Calculated properties

chromium indium chloride Cr2InCl6 (P-31m, trigonal), (11-20)-oriented surface, 12.4 Å film by HSE06 -> electron affinity 5.4 eV
rock-salt NbC (Fm-3m, cubic), Cr_{Nb}, 1 in 16 by r²SCAN+rVV10 -> near-Fermi-level density of states (DOS, window half-width ≈ 0.4 eV) 0.367 states/eV per atom, spin polarisation near the Fermi level 4.91 %, highest spin moment of any atom 2.313 μB
Y2ZnSn intermetallic (P-1, triclinic), As_{Sn}, 1 in 8 by LDA -> near-Fermi-level density of states (DOS, window half-width ≈ 0.4 eV) 0.923 states/eV per atom
Ga3AlAs3Sb (R3m), P substituting for As (site 2 of 3), 1 in 12 by PBEsol -> ΔE_sub 0.0 eV